First-principles data

r2SCAN+D3(BJ) gives LiZn$_{2}$AlSe$_{4}$ [I$\bar{4}$, tetragonal] a lowest optical phonon frequency at Γ (imaginary shown as negative) of 75.66 cm⁻¹, a mean clamped-ion dielectric constant of 5.470, a zero-frequency electronic refractive index (directional average) of 2.339 and a refractive index difference n$_{e}$ − n$_{o}$ of -0.005.
DFT-r2SCAN gives Sn2GeSi [C2] (+2.4% uniaxial strain along [100]) a largest Si–ligand distance in the first coordination shell of 2.639 angstrom and an average transverse strain of -0.527 %.
r2SCAN+SOC gives TiTaAl$_{2}$ [P2/m, monoclinic] a mean atomic volume of 16.8 Å³/atom.
AM05 predicts that ScAl$_{2}$BN$_{4}$ [Pm, monoclinic] has a mean clamped-ion dielectric constant of 5.764 and a zero-frequency electronic refractive index (directional average) of 2.401.